Within r²SCAN+rVV10, a Cl atom (bonded to Al of the surface) of the adsorbed product of the step BCl3 → BCl2* + Cl* on clean (0001)-oriented α-Al2O3 surface (adsorption density 0.73 nm⁻²) (remark: the product may have lower forms) is found to have a Cl–Al(surf) bond length of 2.15 Å and a Δz above the uppermost heavy atom of the adsorbate-free surface of 2.6 Å.